| Formula | Space group | Case | Method | Remark | IP [eV] |
|---|---|---|---|---|---|
| zircon-type dysprosium vanadate | - | (100) surface | r2SCAN+rVV10 | 4f levels left out | 7.60 |
| monoclinic BeSiSbP | Cc, no. 9 | (010) surface | r2SCAN | - | 5.22 |